Simulation summary

[transition-state theory on rev-vdW-DF2//r2SCAN+rVV10] pristine Ru(0001), reaction MoCl5 → MoCl5* (between the inhibitors) at a full inhibitor layer of ethanol (bound by EtOH → C2H5O* + ½ H2; 5.7 per nm²), supercell area 1.57 nm², p_gas = 10 Pa (remark: not checked against measurements; from a constrained structure, not a true saddle; the adsorbed precursor is ionized, so this holds only at about one per cell; the inhibitors move aside, over an unknown barrier; the top may be a constrained point on the way into the layer; with estimated vibrations): Arrhenius activation energy of the reaction from the adsorbed state at 400 °C = 0.39 eV, base-10 logarithm of the unimolecular rate constant from the adsorbed state in s⁻¹ at 400 °C = 9.3
[transition-state theory on HSE06-D3(BJ)//r2SCAN+rVV10] amorphous SiO2 with 4.1 OH per nm², reaction O-H* + TiCl4 → O-TiCl3* + HCl at a full inhibitor layer of bis(dimethylamino)dimethylsilane (bound by SiMe2(NMe2)2 + H* → SiC4H12N* + C2H7N; 2.1 per nm²), 1.45 nm² cell, gas at 10 Pa (remark: not checked against measurements; one patch of a glass that a learned potential made; the slab has a lower form; with estimated vibrations): Arrhenius activation energy of the reaction from the adsorbed state at 250 °C = 0.62 eV, base-10 logarithm of the unimolecular rate constant from the adsorbed state in s⁻¹ at 250 °C = 7.1, log10 of the backward rate constant (s⁻¹) at 250 °C = 10.5, log10 of the reaction probability at 250 °C = -4.3
[transition-state theory on optB88-vdW//r2SCAN+rVV10] amorphous Si3N4 surface with 4.3 NH2 nm⁻² and 4.3 NH nm⁻², reaction N-H* + Mo(NMe2)4 → N-Mo(NMe2)3* + HNMe2 (Mo(NMe2)4 = tetrakis(dimethylamido)molybdenum), supercell area 1.16 nm², p_gas = 10 Pa (remark: r2SCAN+rVV10 missed its lab check on sticking probabilities; its edge-sharing tetrahedra may be unusually reactive; one patch of a glass that a learned potential made; the adsorbed and transition states count from slightly different forms of the surface; the slab has a lower form): Arrhenius activation energy of the reaction from the adsorbed state at 250 °C = 0.67 eV, base-10 logarithm of the unimolecular rate constant from the adsorbed state in s⁻¹ at 250 °C = 5.5
[transition-state theory on rev-vdW-DF2//r2SCAN+rVV10] amorphous Al2O3 with 7.2 OH per nm², reaction [C2H3O2]* + MoOCl4 → Cl* + [C2H3O2]MoOCl3* at a full inhibitor layer of acetic acid (bound by AcOH + OH* → C2H3O2* + H2O; 5.4 per nm²), 1.11 nm² cell, gas at 10 Pa (remark: not checked against measurements; an unconfirmed saddle; one patch of a glass that a learned potential made; other bonds change too; the reference layer relaxed to a lower form; the slab has a lower form; with estimated vibrations): Arrhenius activation energy of the reaction from the adsorbed state at 400 °C = 2.06 eV, base-10 logarithm of the unimolecular rate constant from the adsorbed state in s⁻¹ at 400 °C = -2.2, log10 of the backward rate constant (s⁻¹) at 400 °C = 7.6, log10 of the forward rate per site in s⁻¹ at 400 °C, ignoring the reverse reaction = -10.8
[transition-state theory on optB88-vdW//r2SCAN+rVV10] amorphous HfO2 with 6.7 OH per nm², reaction C5H13O3Si* + H2 → C5H14O3Si + H* at a full inhibitor layer of trimethoxy(propyl)silane (bound by Si(nPr)(OMe)3 + H* → SiC5H13O2* + CH4O; 2.5 per nm²), 1.19 nm² cell, gas at 10 Pa (remark: r2SCAN+rVV10 missed its lab check on layers' densities and losses; a higher saddle may lie on the way; an approximate top, which may be no true saddle; an unconfirmed saddle; one patch of a glass that a learned potential made; the reference surface relaxed to a lower form; the saddle may be that of another motion; with estimated vibrations): Arrhenius activation energy of the reaction from the adsorbed state at 250 °C = 1.76 eV, base-10 logarithm of the unimolecular rate constant from the adsorbed state in s⁻¹ at 250 °C = -7.3, log10 of the backward rate constant (s⁻¹) at 250 °C = 12.8, log10 of the reaction probability at 250 °C = -22.0
[transition-state theory on r2SCAN+rVV10] pristine Cu(111), reaction [C5H4N]* + Hf(MeCp)2Me(OMe) → Me* + [C5H4N]Hf(MeCp)2(OMe)* (Hf(MeCp)2Me(OMe) = methoxo(methyl)bis(methylcyclopentadienyl)hafnium) at a full inhibitor layer of pyridine (bound by pyridine → C5H4N* + ½ H2; 4.7 per nm²), less one molecule per cell,, supercell area 1.48 nm², p_gas = 10 Pa (remark: not checked against measurements; from a constrained structure, not a true saddle; with estimated vibrations): Arrhenius activation energy of the reaction from the adsorbed state at 250 °C = 2.76 eV, base-10 logarithm of the Arrhenius A factor for reaction from the adsorbed precursor state in s⁻¹ at 250 °C = 12.7, base-10 logarithm of the unimolecular rate constant from the adsorbed state in s⁻¹ at 250 °C = -13.9, log10 of the reaction probability at 250 °C = -24.1
[transition-state theory on optB88-vdW//r2SCAN+rVV10] pristine W(110), reaction [C4H10O3P]H* + Mo(NtBu)2(NMe2)2 → [C4H10O3P]Mo(NtBu)2(NMe2)* + HNMe2 (Mo(NtBu)2(NMe2)2 = bis(tert-butylimido)bis(dimethylamido)molybdenum) at a full inhibitor layer of butylphosphonic acid (bound by BuPO3H2 → PC4H10O3* + ½ H2; 5.4 per nm²), less one molecule per cell,, supercell area 1.48 nm², p_gas = 10 Pa (remark: not checked against measurements; from a constrained structure, not a true saddle; other bonds change too; the reference layer relaxed to a lower form; the top may be a constrained point on the way into the layer; with estimated vibrations): Arrhenius activation energy of the reaction from the adsorbed state at 250 °C = 0.64 eV, base-10 logarithm of the unimolecular rate constant from the adsorbed state in s⁻¹ at 250 °C = 3.1, log10 of the reaction probability at 250 °C = -8.7
[transition-state theory on optB88-vdW//r2SCAN+rVV10] bare Mo(110), reaction MoO2Cl2 → MoO2Cl* + Cl* at a full inhibitor layer of ethanol (bound by EtOH → C2H5O* + ½ H2; 5.9 per nm²), less one molecule per cell,, 1.54 nm² cell, gas at 10 Pa (remark: not checked against measurements; an unconfirmed saddle; the reference layer relaxed to a lower form; with estimated vibrations): Arrhenius activation energy of the reaction from the adsorbed state at 400 °C = 0.07 eV, base-10 logarithm of the unimolecular rate constant from the adsorbed state in s⁻¹ at 400 °C = 12.7, log10 of the backward rate constant (s⁻¹) at 400 °C = 12.4, log10 of the forward rate per site in s⁻¹ at 400 °C, ignoring the reverse reaction = 4.2
[transition-state theory on rev-vdW-DF2//r2SCAN+rVV10] non-crystalline TiO2 with 4.1 surface OH groups per square nanometer, reaction O-H* + HfCl4 → O-HfCl3* + HCl at a full inhibitor layer of (dimethylamino)trimethylsilane (bound by SiMe3(NMe2) + H* → SiC3H9* + C2H7N; 3.4 per nm²), less one molecule per cell,, supercell area 1.46 nm², p_gas = 10 Pa (remark: not checked against measurements; one patch of a glass that a learned potential made; with estimated vibrations): Arrhenius activation energy of the reaction from the adsorbed state at 250 °C = 0.79 eV, base-10 logarithm of the unimolecular rate constant from the adsorbed state in s⁻¹ at 250 °C = 5.5, log10 of the backward rate constant (s⁻¹) at 250 °C = 10.0, log10 of the reaction probability at 250 °C = -0.3
[transition-state theory on HSE06-D3(BJ)//r2SCAN+rVV10] native copper oxide modeled as Cu2O(100) with 5.6 bridging OH nm⁻², reaction OH* + Hacac → acac* + H2O (Hacac = acetylacetone (enol)), supercell area 1.43 nm², p_gas = 10 Pa (remark: r2SCAN+rVV10 missed its lab check on sticking probabilities): Arrhenius activation energy of the reaction from the adsorbed state at 250 °C = 1.04 eV, base-10 logarithm of the unimolecular rate constant from the adsorbed state in s⁻¹ at 250 °C = 3.1, log10 of the backward rate constant (s⁻¹) at 250 °C = 9.5, log10 of the reaction probability at 250 °C = -6.8
[transition-state theory on r2SCAN+rVV10] non-crystalline Ta2O5 with 4.7 surface OH groups per square nanometer, reaction O-H* + MoO2Cl2 → O-MoO2Cl* + HCl at a full inhibitor layer of butanethiol (bound by BuSH + OH* → C4H9S* + H2O; 3.1 per nm²), less one molecule per cell,, supercell area 1.27 nm², p_gas = 10 Pa (remark: not checked against measurements; an unconfirmed saddle; one patch of a glass that a learned potential made; the slab has a lower form; with estimated vibrations): Arrhenius activation energy of the reaction from the adsorbed state at 400 °C = 0.60 eV, base-10 logarithm of the Arrhenius A factor for reaction from the adsorbed precursor state in s⁻¹ at 400 °C = 13.2, base-10 logarithm of the unimolecular rate constant from the adsorbed state in s⁻¹ at 400 °C = 8.7, log10 of the backward rate constant (s⁻¹) at 400 °C = 12.8, log10 of the reaction probability at 400 °C = -1.5
[transition-state theory on optB88-vdW//r2SCAN+rVV10] hydroxylated monoclinic ZrO2(-111) facet bearing 4.5 bridging OH groups per square nanometer, reaction [C4H10O3P]H* + HfCl4 → [C4H10O3P]HfCl3* + HCl at a full inhibitor layer of butylphosphonic acid (bound by BuPO3H2 + OH* → PC4H10O3* + H2O; 4.5 per nm²), less one molecule per cell,, supercell area 1.33 nm², p_gas = 10 Pa (remark: not checked against measurements; an unconfirmed saddle; the reference layer relaxed to a lower form; with estimated vibrations): Arrhenius activation energy of the reaction from the adsorbed state at 250 °C = 0.47 eV, base-10 logarithm of the unimolecular rate constant from the adsorbed state in s⁻¹ at 250 °C = 7.7, log10 of the reaction probability at 250 °C = -3.0
[transition-state theory on optB88-vdW//r2SCAN+rVV10] bare C54-phase TiSi2(001), reaction BuPO3H2 → O2P(OH)Bu* + H* (by O-H scission; BuPO3H2 = butylphosphonic acid), supercell area 1.57 nm², p_gas = 10 Pa (remark: r2SCAN+rVV10 missed its lab check on sticking probabilities; the slab has a lower form): Arrhenius activation energy of the reaction from the adsorbed state at 250 °C = 0.38 eV, base-10 logarithm of the unimolecular rate constant from the adsorbed state in s⁻¹ at 250 °C = 10.1, log10 of the reaction probability at 250 °C = 0.0
[transition-state theory on r2SCAN+rVV10] amorphous WO3 with 4.1 OH per nm² (a model of tungsten's native oxide), reaction O-H* + MoO2Cl2 → O-MoO2Cl* + HCl at a full inhibitor layer of acetic acid (bound by AcOH + OH* → C2H3O2* + H2O; 3.4 per nm²), 1.46 nm² cell, gas at 10 Pa (remark: not checked against measurements; an unconfirmed saddle; one patch of a glass that a learned potential made; with estimated vibrations): Arrhenius activation energy of the reaction from the adsorbed state at 400 °C = 1.45 eV, base-10 logarithm of the Arrhenius A factor for reaction from the adsorbed precursor state in s⁻¹ at 400 °C = 13.2, base-10 logarithm of the unimolecular rate constant from the adsorbed state in s⁻¹ at 400 °C = 2.4, log10 of the backward rate constant (s⁻¹) at 400 °C = 8.5, log10 of the reaction probability at 400 °C = -9.2
[transition-state theory on optB88-vdW//r2SCAN+rVV10] pristine TiN(100), reaction [C6H13S]* + Ru(tmm)(CO)3 → [C6H13S]Ru(tmm)(CO)2* + CO (Ru(tmm)(CO)3 = tricarbonyl(trimethylenemethane)ruthenium) at a full inhibitor layer of hexanethiol (bound by HexSH → C6H13S* + ½ H2; 5.6 per nm²), less one molecule per cell,, supercell area 1.78 nm², p_gas = 10 Pa (remark: not checked against measurements; a higher saddle may lie on the way; an unconfirmed saddle; its electronic state is in doubt; other bonds change too; with estimated vibrations): Arrhenius activation energy of the reaction from the adsorbed state at 250 °C = 3.02 eV, base-10 logarithm of the unimolecular rate constant from the adsorbed state in s⁻¹ at 250 °C = -17.8
[transition-state theory on r2SCAN+rVV10] pristine Co(0001), reaction MoCl5 → MoCl5* (between the inhibitors) at a full inhibitor layer of acetic acid (bound by AcOH → C2H3O2* + ½ H2; 6.8 per nm²), less one molecule per cell,, supercell area 1.47 nm², p_gas = 10 Pa (remark: not checked against measurements; from a constrained structure, not a true saddle; the adsorbed precursor is ionized, so this holds only at about one per cell; the inhibitors move aside, over an unknown barrier; the top may be a constrained point on the way into the layer; with estimated vibrations): Arrhenius activation energy of the reaction from the adsorbed state at 400 °C = 0.30 eV, base-10 logarithm of the Arrhenius A factor for reaction from the adsorbed precursor state in s⁻¹ at 400 °C = 12.2, base-10 logarithm of the unimolecular rate constant from the adsorbed state in s⁻¹ at 400 °C = 9.9, log10 of the forward rate per site in s⁻¹ at 400 °C, ignoring the reverse reaction = 4.1